Simulation summary

[r2SCAN meta-GGA] a-InGaO (In:Ga = 1:1), O atom (bonded to 2 In and 2 Ga; 3.69 Å from the defect) at an O vacancy holding one H (charge -1; as H on metal; the missing O was bonded to 2 In and 2 Ga; nearest metals Ga at 1.9 Å, In at 2.1 Å, In at 2.2 Å, Ga at 2.3 Å and Ga at 3.6 Å) (remark: not checked against measurements; a learned potential made the glass; metals trap two of the electrons, and in HSE06 such forms are almost never as stable as charge +1; without the cell's charged background, about 0.2 eV higher per unit of positive charge; with the core hole its sign may differ): initial-state O 1s binding-energy shift (relative to its element's mean in the defect-free film) = -0.21 eV, initial-state O 1s binding-energy shift (relative to the same atom without the defect) = -0.11 eV
[PBE0-D3(BJ)//ωB97X-D3(BJ)] the product complex of the gas-phase abstraction NbH3Cp2 + O → NbH2Cp2 + OH, triplet (remark: not checked against measurements): enthalpy at 298 K relative to the separated reactants = -203.3 kJ/mol
[RPBE//rev-vdW-DF2] AlCl3* → AlCl2* + Cl* on Ir(111) precovered with 4.8 AlCl/nm², 1.03 nm² cell: reverse activation barrier from the separately adsorbed products = 0.31 eV, energy of the transition state relative to the gas-phase reactant = -0.15 eV, energy of the transition state less that on the clean surface, both relative to the gas = 0.31 eV
[rev-vdW-DF2] α-cristobalite SiO2(101) with 4.9 single silanols per nm², band of the O-H stretch of OH bonded to Hf and Zr (one mode per cell) at the reacting site after the step Zr-O-H* + HfCl4 → Zr-O-HfCl3* + HCl (earlier: ZrCl4 binds at O-H and loses Cl as HCl, then H2O replaces the grafted group's Cl with OH, releasing HCl (three times)), 1.6 nm² cell (remark: not checked against measurements; the product may have lower forms): infrared intensity (per cell, field normal to the surface) = 0.8 km/mol
[G0W0@ωB97X-D3(BJ)//ωB97X-D3(BJ)] gaseous Ru(allyl)2(CO), name: bis(allyl)(carbonyl)ruthenium (remark: not checked against measurements): binding energy of occupied level 1 (counted from the highest, with levels of like energy grouped) = 7.8 eV, binding energy of occupied level 2 (counted from the highest, with levels of like energy grouped) = 8.2 eV, binding energy of occupied level 3 (counted from the highest, with levels of like energy grouped) = 9.2 eV, binding energy of occupied level 4 (counted from the highest, with levels of like energy grouped) = 9.4 eV, binding energy of occupied level 5 (counted from the highest, with levels of like energy grouped) = 10.2 eV, binding energy of occupied level 6 (counted from the highest, with levels of like energy grouped) = 10.7 eV
[PBEsol on HSE06 geometries] Al2O3 film on the As-terminated GaAs(001) substrate, As dangling bond (backed by two Ga) (charge +1; 0.8 Å into the GaAs from the interface; nearest its centre are As at 0.0 Å, Ga at 2.5 Å and As at 2.5 Å) in a stack (remark: atoms' shifts narrowly missed their lab check; one small model of the interface): initial-state O 1s binding-energy shift caused by the defect (one atom 3.4 Å from the defect's centre, the lower in value of 2 sorts there) = 0.23 eV, initial-state O 1s binding-energy shift caused by the defect (one atom 3.4 Å from the defect's centre, the higher in value of 2 sorts there) = 0.33 eV, initial-state Al 2p binding-energy shift caused by the defect (one atom 3.7 Å from the defect's centre) = 0.41 eV, initial-state As 3d binding-energy shift caused by the defect (one atom 3.8 Å from the defect's centre) = 0.19 eV, initial-state As 3d binding-energy shift caused by the defect (one atom 3.9 Å from the defect's centre) = 0.23 eV, initial-state Ga 2p binding-energy shift caused by the defect (one atom 4.0 Å from the defect's centre) = 0.37 eV
[r2SCAN meta-GGA] amorphous In-Ga-Zn oxide (In:Ga:Zn = 1:3:6), O atom (bonded to 2 Ga and 1 Zn; 3.79 Å from the defect) at interstitial H (charge -1; as H on metal; nearest metals Zn at 1.7 Å, Ga at 1.9 Å, Zn at 2.1 Å, Ga at 2.4 Å and Zn at 2.9 Å) (remark: not checked against measurements; a learned potential made the glass; usually not the lowest form at this charge; without the cell's charged background, about 0.2 eV higher per unit of positive charge; with the core hole its sign may differ): initial-state O 1s binding-energy shift (relative to its element's mean in the defect-free film) = 0.10 eV, initial-state O 1s binding-energy shift (relative to the same atom without the defect) = -0.21 eV
[DD-PBE0] self-trapped holes (a peroxide at charge +2) in amorphous In-Ga-Zn oxide (In:Ga:Zn = 4:2:3), Fermi level at the conduction band minimum, against the perfect film (remark: a learned potential made the glass; not checked against measurements, and a related check on crystals missed): standard deviation over sites at the top of the valence band of the formation energy (charge +2) = 0.34 eV
[rev-vdW-DF2] COOH adsorbed on O-precovered Ru(0001) with 5.9 O atoms per nm², 1.02 nm² cell: net Bader charge on the adsorbate = -0.21 e, work function change on adsorption = -0.04 eV, highest harmonic wavenumber of the adsorbate = 3310 cm-1
[transition-state theory on r2SCAN+rVV10 with PBEsol's prefactor] a single Mg adatom at a close-packed step of V(110) (remark: this method missed its lab check on barriers; the search for paths was incomplete; a saddle lies slightly off the traced path; the program warned about an electronic state; only a scale, as the barrier is under 3 kT): rate per path of hopping on the terrace (250 °C) = 1.6e+11 s⁻¹, rate per path of hopping on the terrace (400 °C) = 2.7e+11 s⁻¹
[harmonic transition-state theory on rev-vdW-DF2] the reaction Al(CH3)2Cl* → Al(CH3)2* + Cl* on Al-terminated RuAl(100) precovered with 3.1 (Cp) per nm², 1.61 nm² cell (remark: this method missed its lab check on clean surfaces' barriers; the barrier may be far too high, as the top wasn't joined to the reactant; no saddle, as the path falls straight to the products; may be too fast, as any rise to the separated fragments isn't counted): log10 of the forward rate constant in s⁻¹ (200 °C) = 3.1, log10 of the forward rate constant in s⁻¹ (300 °C) = 4.3, log10 of the forward rate constant in s⁻¹ (400 °C) = 5.1
[RPBE + defect scattering theory] orthorhombic scandium monosilicide (space group Cmcm, orthorhombic), Sc vacancy neighboring a N interstitial (V_Sc–N_i) (remark: not checked against measurements; probably only metastable against splitting into two defects; another form has nearly the same energy): residual resistivity in the dilute limit (averaged over directions) = 61.9 μΩ cm per at.%